DFT-PBEsol run on (101) surface of α-cristobalite SiO2 with 4.9 Q³ silanols/nm², band of the O-H stretch of OH bonded to Si (one mode per cell) at the reacting site after the step O-HfCl3* + NH3 → O-HfCl2(NH2)* + HCl (earlier: HfCl4 binds at O-H and loses Cl as HCl), 1.6 nm² cell (remark: such values missed their lab check in r2SCAN+rVV10; the product may have lower forms) finished: harmonic wavenumber = 3636 cm-1
r2SCAN+rVV10 run on hydrogen-terminated silicon (100)-(2×1) with one hydrogen atom at each end of every dimer, band of the Si-Si stretch of Si bonded to C, two Cl and Si (mixed with the symmetric Si-Cl stretch of Cl bonded to Si; motion of the slab's own bonds; one mode per cell) at the reacting site after the step Si-H* + Si(nPr)Cl3 → Si-Si(nPr)Cl2* + HCl, 1.2 nm² cell (remark: the product may have lower forms) finished: harmonic wavenumber = 446 cm-1, harmonic wavenumber with D in place of H = 429 cm-1